DFT results

At the G₀W₀@r2SCAN level, spinel zinc indate (#227) shows a calculated excess of the least direct gap over the band gap by G0W0, before the exciton of 0.04 eV. At the G₀W₀@r2SCAN level, wolframite indium orthotantalate (#13) shows a calculated excess of the least direct gap over the band gap by G0W0, before the exciton of 0.21 eV.